DFT results

crystal, space group, system, functional, result
Zr3Nb, Pmm2, on the lattice of HfZr3, HSE06 hybrid DFT, calculated bandgap energy 0.0 eV
RbKNaAs, P63mc, -, PET-OMAD-S (machine-learned potential), elastic tensor component C44 9.00 GPa; ν (Hill average) 0.228; longitudinal sound speed in the polycrystalline material 3.225 km s⁻¹; polycrystalline transverse sound velocity 1.915 km s⁻¹; θ_D^el 195.7 K
Pb2ZnBeSbPAs2, P1, -, HSE06 hybrid DFT, mean atomic volume 26 Å³/atom
V3Ti, Cmcm, -, HSE06 hybrid DFT, electronic density of states near the Fermi level (within about 0.2 eV) 1.074 states/eV per atom